Simulation summary

Task: estimate the DFT (r2SCAN) result for GaTi6C in R-3, #148 (remark: the magnetic order is undecided).
Answer: total magnetic moment per atom 0.1 μB per atom

Q: What does BEEF-vdW give for B5C36N5 in P1, #1 (compare: mixture)?
A: The E_f (BEEF-vdW) is -0.218 eV atom⁻¹, the formation energy uncertainty from the BEEF-vdW ensemble is 0.039 eV atom⁻¹, the spread in the energy relative to the mixture of competing phases is 2 meV per atom and the proportion of ensemble members predicting it to be more stable than the competing-phase mixture is 0.00 %.

Q: What does DFT (r2SCAN) give for NiCo14 in P42/mnm, #136?
A: The K_0 is 215 GPa.

Q: What does HSE06+D3 give for PdTe2O5 in C2/c, #15?
A: The formation energy from the elements is -0.8 eV atom⁻¹.

Q: What does DFT (r2SCAN) give for the (001) facet of MnV5Nb2SiB4 in P4/mcc, #124?
A: The surface energy σ is 3.0 J m-2.

Task: estimate the vdW-DF3-opt2 result for GeSbTe in P-3m1.
Answer: V/N 29 Å³/atom

Q: What does r2SCAN+rVV10 give for YbLi2GeTe4 in I-42m, #121?
A: The formation energy from the elements is -0.9 eV atom⁻¹.

Q: What does DFT (r2SCAN) give for MoYb2N4 in P21/c, #14?
A: The ρ is 8.75 g/cm³, the energy relative to competing phases is 21 meV per atom and the energy of cohesion is 5.22 eV atom⁻¹.

Q: What does r2SCAN+rVV10 give for NiCoMnMo4B7N7SeS7Br3Cl3 in P3 (remark: the magnetic order is undecided)?
A: The total magnetic moment per atom is 0.0 μB per atom.

Q: What does hybrid DFT (HSE06) give for LiScO2 in I41/amd?
A: The calculated bandgap is 5.8 eV.

Task: estimate the DFT (r2SCAN) result for Ti3Mn2N5 in P4/nmm, #129.
Answer: ρ 5.48 g/cm³, energy relative to competing phases 28 meV per atom, energy of cohesion 5.82 eV atom⁻¹ and total density of states (TDOS) at E_F 0.34 per eV per atom

Task: estimate the diffusion Monte Carlo on cohesion (with LDA's fixed nodes, against r2SCAN) result for AlSb.
Answer: change in cohesive energy on going from DFT to diffusion QMC 0.02 eV atom⁻¹

Task: estimate the r2SCAN+rVV10 result for Na2AuInAs2 in P21/m.
Answer: modulus of elasticity in shear 19 GPa and elastic modulus (E) 49 GPa

Task: estimate the r2SCAN+rVV10 result for Bi2Ge2Se5 in P-3m1, #164.
Answer: ρ 6.63 g/cm³, energy relative to competing phases 44 meV per atom and energy of cohesion 3.28 eV atom⁻¹

Task: estimate the DFT (r2SCAN) result for ZnFeYGe2 in P3m1, #156.
Answer: modulus of elasticity in shear 38 GPa and elastic modulus (E) 99 GPa

Q: What does DFT (r2SCAN) give for Zn5N3 in P-3m1, #164?
A: The V/N is 14 Å³/atom.

Q: What does r2SCAN+rVV10 give for VInTe3 in P21/m, #11?
A: The formation energy from the elements is -0.4 eV atom⁻¹.

Task: estimate the DFT (r2SCAN) result for Be4ZrC3 in R-3m, #166.
Answer: formation energy from the elements -0.4 eV atom⁻¹

Task: estimate the r2SCAN+rVV10 result for In3P in Cmc21, #36 (nonmagnetic calculation).
Answer: V/N 26 Å³/atom

Task: estimate the DFT (r2SCAN) result for the (105) facet of CoGd in I41/amd, #141.
Answer: surface energy σ 1.4 J m-2

Q: What does DFT (r2SCAN) give for PtCr3 in Pm-3n, #223?
A: The ρ is 10.45 g/cm³, the energy of cohesion is 4.18 eV atom⁻¹ and the total density of states (TDOS) at E_F is 0.591 per eV per atom.

Q: What does DFT (r2SCAN) give for Co2SiO4 in I-42d, #122?
A: The ρ is 4.39 g/cm³, the energy relative to competing phases is 59 meV per atom and the energy of cohesion is 5.56 eV atom⁻¹.
As measured, Co2SiO4 (orthorhombic, Pnma) has a density of 4.63 g/cm³ (298 K).

Q: What does DFT (r2SCAN) give for Hf2O6C in P321, #150?
A: The calculated bandgap is 5.2 eV.

Q: What does DFT (r2SCAN) give for BiBa in P-62m, #189?
A: The V/N is 46 Å³/atom.